Hf1 O4 Si1 (I4_1/amd, tetragonal), point defect Cu_Hf, charge -3, atom: O with 1 Si at 1.60 Å, 1 Hf at 2.11 Å and 1 Cu at 2.18 Å, 2.2 Å from the defect
functional: r²SCAN
Bader charge of O (ground state): -1.48 e
change in the Bader charge of O (from the perfect crystal): 0.01 e

aqueous cleavage of the Si-O bond of Si(OH)3-OC(O)CH3 (a cluster model of deposited SiO2) by HF with H3O⁺, extra explicit H2O: 3, etchant: 1 mol/L, preassociated, mechanism: associative
functional: r2SCAN-D4/SMD//B3LYP-D4
remark: this method missed its lab check
Gibbs energy barrier at 25 °C (largest rise from the reactants or any minimum reached first): 44.0 kJ/mol
log10 of the Eyring rate per bond in s⁻¹ (25 °C, 1 mol/L of preassociated etchant): 5.1

Zn at the Σ9 (114)[1-10] symmetric tilt grain boundary in fcc Ir, substituting for Ir 0.5 Å from the boundary plane, one solute atom per 1.25 nm²
functional: r²SCAN
remark: this method missed its lab check
segregation energy from a substitutional site in bulk Ir (negative if bound): -0.48 eV

reaction SiH2I2* → SiHI2* + H* on Si-terminated IrSi(011) (axes b < a < c) precovered with 4.4 PF3 per nm², surface cell area 1.57 nm²
functional: harmonic transition-state theory on r2SCAN+rVV10//rev-vdW-DF2
remark: the same calculation in rev-vdW-DF2 missed its lab check on clean surfaces' barriers; the barrier may be too low, as DFT didn't follow the whole path
log10 of the forward rate constant in s⁻¹ (200 °C): -1.9
log10 of the forward rate constant in s⁻¹ (300 °C): 0.6
log10 of the forward rate constant in s⁻¹ (400 °C): 2.3
log10 of the reaction probability per collision from the gas (300 °C, if the layer doesn't block it): -13.0

Nb on Pt's site in free-standing monolayer 1T-PtS2
functional: rev-vdW-DF2
remark: its spin or shape changed in this method; such values missed their lab check
transition level above valence band (0/-1): 1.96 eV
transition level below conduction band (0/-1): -0.20 eV
transition level relative to the vacuum level (0/-1): -4.60 eV

reaction Ru(EtCp)2* → Ru(cyclo[C(CH2CH3)CCHCHCH])(EtCp)* + H* on Ru(10-15) precovered with 5.9 CO per nm², surface cell area 1.69 nm²
functional: rev-vdW-DF2
remark: this method missed its lab check on clean surfaces' barriers; the barrier may be too low, as DFT didn't follow the whole path; any barrier to entering the layer is left out
energy of the transition state relative to the gas-phase reactant: -2.75 eV

gaseous ZrPh(OMe)3, name: trimethoxo(phenyl)zirconium
functional: binary-encounter-Bethe (BEB) theory on Hartree-Fock orbitals with an ωB97M-V threshold
remark: not checked against measurements
total electron-impact ionization cross section at 10 eV: 0.645 Å²
total electron-impact ionization cross section at 12 eV: 1.68 Å²
total electron-impact ionization cross section at 15 eV: 4.44 Å²
total electron-impact ionization cross section at 20 eV: 10.2 Å²
total electron-impact ionization cross section at 30 eV: 19.3 Å²
total electron-impact ionization cross section at 50 eV: 27.3 Å²

amorphous SiO2 with a surface OH density of 4.1 nm⁻², etch step (*O)SiF3 + HCl(g) + NH3(g) → *OH + NH3(g) + SiClF3(g) (HCl breaking the last Si-O back bond, with NH3 as the proton's relay; once the site has reacted with 2 HF), initial d(Si-F) = 1.56, 1.57, 1.57 Å and d(Si-O) = 1.60 Å at the reacting Si, 1.60 Å bond broken, cell area 1.45 nm²
functional: rev-vdW-DF2//r2SCAN+rVV10
remark: r2SCAN+rVV10 missed its lab check on barriers; a barrierless path may exist; a higher saddle may lie on the way; a proton is already shared or passed in the adsorbed state; one patch of a glass that a learned potential made; one site of one small amorphous model; the saddle covers only a later part of the step; the surface is metastable, as it has a lower form
activation barrier (from the adsorbed state): 1.21 eV
overall barrier (largest rise from any state to a later one, desorption included): 1.94 eV

wurtzite AlN, (S_N + Sc_Al) complex, charge 0, spin 1/2, about Cs symmetry, nucleus: Sc with 4 N at 2.05 to 2.46 Å and 1 S at 2.39 Å, part of the defect and with the most spin
functional: HSE06
net spin on the atom (in its Voronoi cell): 0.535 electrons
net s spin on the atom (in its PAW sphere): 0.006 electrons
net p spin on the atom (in its PAW sphere): 0.009 electrons
net d spin on the atom (in its PAW sphere): 0.486 electrons

amorphous 1:2:1 indium-gallium-zinc oxide, O atom (neighbours Ga at 1.82 Å (which has 4 O), Ga at 1.89 Å (4 O), Ga at 2.23 Å (5 O); 3.09 Å from the defect) at an O vacancy holding one H (charge -1; as H on metal; the missing O was bonded to 1 In and 2 Zn; nearest metals Zn at 1.7 Å, Zn at 1.9 Å, In at 2.3 Å, Ga at 3.3 Å and Ga at 3.7 Å)
functional: r²SCAN
remark: not checked against measurements; a learned potential made the glass; metals trap two of the electrons, and in HSE06 such forms are almost never as stable as charge +1; without the cell's charged background, about 0.2 eV higher per unit of positive charge; with the core hole its sign may differ
initial-state O 1s binding-energy shift (relative to its element's mean in the defect-free film): 0.51 eV
initial-state O 1s binding-energy shift (relative to the same atom without the defect): 0.29 eV

[Ce(C4H4O6)(OH)(H2O)5](aq), distorted pentagonal bipyramidal, doublet, ligand bound by 1 carboxyl O, protonated at alcohol O ×2; ligand, in any protonation state: L-tartrate
functional: B3LYP-D4/C-PCM with no outer waters
O-H bond length of the most positive H: 0.970 Å
zero-point energy: 581.9 kJ/mol
coordination number of Ce: 7

CuCl adsorbed on Al/Cu-terminated θ-CuAl2 (101) slab
functional: optB88-vdW//rev-vdW-DF2
remark: the same calculation in rev-vdW-DF2 missed its lab check
adsorption energy (negative if bound): -3.44 eV
formation energy (against Cu(s), HCl(g) and H2(g)): -1.42 eV

Cl adatom on W(110), lowest-energy site at a coverage of 1.8 Cl/nm²
functional: r2SCAN+rVV10 on rescaled rev-vdW-DF2 geometries
remark: the same calculation in rev-vdW-DF2 missed its lab check on pure metals
adsorption energy (Cl taken from gaseous HCl minus ½ H2, negative if exothermic): -2.06 eV

antipolar Pbca HfO2 (001) slab in vacuum (6 cation layers), hkl with respect to a = 10.0 Å, b = 5.2 Å, c = 5.0 Å, bare surfaces, 1 La on Hf sites and 1 interstitial H per 52 Å² supercell, dopants in the first cation layer
functional: r2SCAN+rVV10
remark: not checked against measurements; the k-mesh can miss a band edge
ionisation energy (face near the dopants): 5.69 eV
ionisation energy (far face): 7.08 eV
electron affinity (face near the dopants): 1.67 eV
electron affinity (far face): 3.06 eV
calculated band gap (counting any surface states): 4.02 eV

the reaction SiH2I2* → SiH2I* + I* on Ni/Si-terminated NiSi(111) precovered with 5.2 I per nm², 1.16 nm² cell
functional: RPBE//rev-vdW-DF2
remark: the surface itself rearranges
energy of the transition state relative to the gas-phase reactant: 2.67 eV

zinc-blende ZnS(110) with 1 ML of H2S (one per surface Zn), one-third dissociated into SH and H, band of the rock of SH2 bonded to Zn (mixed with the wag of SH2 bonded to Zn; the lower in wavenumber of 2 such; one mode per cell) at the reacting site after the step S-H* + HfCl4 → S-HfCl3* + HCl, cell area 1.2 nm²
functional: r2SCAN+rVV10
remark: the product may have lower forms
share of the named motion in the band: 75 %

hydroxylated monoclinic HfO2(001), with 7.6 bridging OH per nm², band of the bend of OH bonded to two Hf (the 2nd highest in wavenumber of 3 such; 3 modes per cell) at the reacting site before the step O-H* + MoO2Cl2 → O-MoO2Cl* + HCl, 1.1 nm² cell
functional: r2SCAN+rVV10
remark: such values missed their lab check in r2SCAN+rVV10
harmonic wavenumber (intensity-weighted mean): 721 cm-1
harmonic wavenumber with D in place of H: 550 cm-1

gas-phase dissociative electron attachment e⁻ + GeH3(NHtBu) → GeH2(NHtBu) + H⁻
functional: CCSD(T)//ωB97X-D3(BJ)
remark: not checked against measurements
thermochemical threshold energy at 0 K: 2.72 eV

gas-phase dissociative electron attachment e⁻ + Y(NH2)(OiPr)2 → Y(NH2)(OiPr)⁻ + OiPr
functional: r2SCAN-D4//ωB97X-D3(BJ)
remark: not checked against measurements
thermochemical threshold energy at 0 K: 4.06 eV

amorphous In-Ga-Zn oxide (In:Ga:Zn = 1:4:1), hydroxyl's O at an O vacancy holding two H (charge +2)
functional: HSE06 ΔSCF on r2SCAN geometries
remark: a learned potential made the glass; some sites aren't minima in HSE06; some sites include a lasting rearrangement of the glass
scatter (1σ) of the core-level O 1s binding-energy shift (over 9 sites): 0.36 eV

gas-phase protolysis Ru(C2H5)Cp(CO)2 + CH3CH2OH → Ru(CH3CH2O)Cp(CO)2 + C2H6
functional: ωB97X-D3(BJ)
activation entropy at 298 K and 1 bar (from separated reactants, singlet path): -174.5 J/(mol K)
zero-point contribution to the activation enthalpy (from separated reactants, singlet path): -11.1 kJ/mol

shorted metal-ferroelectric-metal structure of Pca2_1 HfO2(001) with Zr(0001) as top and bottom electrodes, thickness 8 cation layers, hcp-Zr strained to the film's in-plane lattice, single domain, abrupt interfaces, cubic fluorite as the polarization reference
functional: TASK on r2SCAN+rVV10 geometries
remark: the same calculation in HSE06 missed its lab check; the electrode is strained by up to 7.1%; an electrode reconstructed
electron barrier (interface that the polarization points away from): 1.46 eV
electron barrier (interface that the polarization points toward): 1.64 eV
hole barrier (interface that the polarization points away from): 4.38 eV
hole barrier (interface that the polarization points toward): 4.19 eV

4H-SiC, (Ga_Si + O_C) complex, 4H polytype, charge 0, C1 symmetry, atom: the defect's O, with 2 Si and 1 Ga as neighbours
functional: r²SCAN
single-atom (Einstein) wavenumber (stiffest axis, with all other atoms held): 580 cm-1
single-atom (Einstein) wavenumber (middle axis, with all other atoms held): 431 cm-1
single-atom (Einstein) wavenumber (softest axis, with all other atoms held): 293 cm-1

TiSi2 (Fddd), free-standing 1.24 nm thick (010) film, with a the shortest axis and c the longest, 18 atomic layers, both faces Si-terminated and cut 0.72 Å above the next Ti layer, with 4.9 N atoms/nm² adsorbed in an ordered layer on the top face, 300 K, current along [10-1]
functional: RPBE on rescaled r2SCAN geometries
remark: not checked against measurements; partly reconstructed from the ideal cut
ballistic conductance per width: 5.59 G₀/nm
ballistic conductance per cross-sectional area: 0.347 ×10¹⁵ S/m²
ratio to the bulk's ballistic conductance per area: 0.604
ratio to the bulk's conductivity (at the same constant relaxation time): 0.439
ratio to the clean film's ballistic conductance (along the same crystal direction): 0.761

the gas-phase dissociative electron attachment e⁻ + SbMe2(OiPr) → SbMe2 + OiPr⁻
functional: PBE0-D3(BJ)//ωB97X-D3(BJ)
remark: not checked against measurements
thermochemical threshold energy at 0 K: 1.25 eV

amorphous Ga-Zn-O with Ga:Zn = 1:1, Zn atom (with a share of the trapped electrons; neighbours O at 1.85 and 2.36 Å; nearest metal Ga at 2.39 Å; 1.89 Å from the defect) at an O vacancy (charge 0; the missing O was bonded to 2 Ga and 1 Zn; nearest metals Ga at 1.7 Å, Zn at 1.9 Å, Ga at 2.9 Å, Ga at 3.0 Å and Ga at 3.6 Å)
functional: LAK on r2SCAN geometries
remark: such values missed their lab check; a learned potential made the glass; includes a lasting rearrangement of the glass
quadrupole coupling C_Q of ⁶⁷Zn: -53.3 MHz
field-gradient asymmetry η: 0.36

COOH adsorbed on Mo(110) with a precoverage of 1.7 (CH3)3CN nm⁻², surface cell area 1.75 nm²
functional: rev-vdW-DF2
net Bader charge on the adsorbate: -0.98 e
work function change on adsorption: 0.03 eV
highest harmonic wavenumber of the adsorbate: 3542 cm-1

Ni(CH2CHCH2)2(ads) → Ni(CH2CHCH2)(CH2CHCH)(ads) + H(ads) on Ni-terminated δ-Ni2Si(100) (axes b < a < c), I-precovered at 4.8 nm⁻², surface cell area 1.05 nm²
functional: RPBE//rev-vdW-DF2
energy of the transition state relative to the gas-phase reactant: 2.40 eV

amorphous Ga-Zn-O with Ga:Zn = 5:1, O atom (bonded to 3 Ga and 1 Zn at 1.86 to 2.20 Å), quenched sample no. 3, free of defects
functional: LAK on r2SCAN geometries
remark: such values missed their lab check; a learned potential made the glass
quadrupole coupling C_Q of ¹⁷O: 3.19 MHz

gas-phase ion-pair formation e⁻ + CuCp(OH) → CuCp⁺ + OH⁻ + e⁻
functional: CCSD(T)//ωB97X-D3(BJ)
remark: not checked against measurements
thermochemical threshold energy at 0 K: 8.70 eV

added tungsten atom in amorphous SiO2 of normal density made by bond switching, midgap Fermi level
functional: r2SCAN+rVV10 on r2SCAN geometries
remark: not checked against measurements; the glass is a bond-switching model; no lower charge was tried
most stable charge state: 0.00 e

gaseous Si(CF3)Cl2, name: dichloro(trifluoromethyl)silicon
functional: G0W0@ωB97X-D3(BJ)//ωB97X-D3(BJ)
remark: not checked against measurements
binding energy of occupied level 1 (counted from the highest, with levels of like energy grouped): 9.7 eV
binding energy of occupied level 2 (counted from the highest, with levels of like energy grouped): 12.4 eV
binding energy of occupied level 3 (counted from the highest, with levels of like energy grouped): 12.6 eV
binding energy of occupied level 4 (counted from the highest, with levels of like energy grouped): 12.6 eV
binding energy of occupied level 5 (counted from the highest, with levels of like energy grouped): 13.0 eV
binding energy of occupied level 6 (counted from the highest, with levels of like energy grouped): 13.5 eV